Sc3RuGa2AlZn2 (No. 38) / DFT-r2SCAN / transverse acoustic velocity vT in polycrystalline form 2.791 km s⁻¹ / elastic Debye temperature θD 358.5 K
V6CrOs4Ru (No. 44) / PET-OMat-S (machine-learned potential) / transverse acoustic velocity vT in polycrystalline form 3.026 km s⁻¹ / elastic Debye temperature θD 423.0 K
Fe3AlGe (R-3m) / DFT-PBEsol / transverse acoustic velocity vT in polycrystalline form 3.284 km s⁻¹ / elastic Debye temperature θD 466.8 K
Ga4BP5 (No. 160) / DFT-PBEsol / transverse acoustic velocity vT in polycrystalline form 3.798 km s⁻¹ / elastic Debye temperature θD 475.4 K